Simulation summary

## MgPbSe2 (space group P3m1)
DFT-PBE results
E_form: -0.78 eV/atom

## Pd3PtSi4 (space group Pm)
DFT-PBE results
E_form: -0.57 eV/atom

## Al2ScLaO6 (space group R3)
DFT-PBE results
E_form: -3.24 eV/atom

## HfAl2CaO6 (space group R32)
DFT-r2SCAN results
E_form: -3.34 eV/atom

## NiAs-type SnCu
DFT-PBEsol results
E_form: -0.08 eV/atom

## AlW2N3 (space group Immm)
DFT-PBEsol results
E_form: -0.60 eV/atom

## Zn2Mg2Se3Te (space group Cm)
PET-MAD-S 1.6 (machine-learned potential) results
E_form: -1.06 eV/atom

## AlLi2Ti (space group Fm-3m)
DFT-r2SCAN results
E_form: 0.09 eV/atom

## 1T''-niobium ditelluride
PET-OMAD-S (machine-learned potential) results
remark: doubtful: it includes the strain energy of another functional's geometry
E_form: -0.47 eV/atom

## MoLiCsS4 (space group F-43m)
SCAN results
remark: doubtful: it includes the strain energy of another functional's geometry
E_form: -0.94 eV/atom

## CuPTe2 (space group R-3m)
PET-OMat-S (machine-learned potential) results
E_form: 0.15 eV/atom

## Nb3WTe8 (space group Imm2)
DFT (LDA) results
E_form: -0.31 eV/atom

## barium hydride (space group Pnma)
PBE+D3(BJ) results
remark: doubtful: it includes the strain energy of another functional's geometry
E_form: -0.56 eV/atom
measured: formation enthalpy = -40.9 kcal/mol (298 K)

## Sn4SSeTe6 (space group P3m1)
PET-OMat-S (machine-learned potential) results
remark: doubtful: it includes the strain energy of another functional's geometry
E_form: -0.03 eV/atom

## SnPbSTe (space group P4/mmm)
PET-OMat-S (machine-learned potential) results
E_form: -0.35 eV/atom

## BiAuCl4 (space group C2/m)
PET-OMat-S+D3(BJ) (machine-learned potential) results
E_form: -0.81 eV/atom

## PbHfMgSrO6 (space group Pmm2)
DFT-PBEsol results
E_form: -2.36 eV/atom

## K3TaO8 (space group I-42m)
DFT (LDA) results
E_form: -1.74 eV/atom

## MoW3GeSi7 (space group Cm)
PET-OMat-S (machine-learned potential) results
E_form: -0.31 eV/atom

## Zn3CdTe4 (space group P63mc)
DFT-r2SCAN results
E_form: -0.55 eV/atom

## AgGa2 (space group I4/mmm)
PET-MAD-S 1.6 (machine-learned potential) results
E_form: 0.07 eV/atom

## VTi3O6 (space group Pm)
DFT-PBEsol results
E_form: -2.80 eV/atom

## Ru3NbTaTi (space group Amm2)
DFT-r2SCAN results
E_form: -0.48 eV/atom

## NaAgF2 (space group R-3m)
PBE+D3 results
E_form: -1.84 eV/atom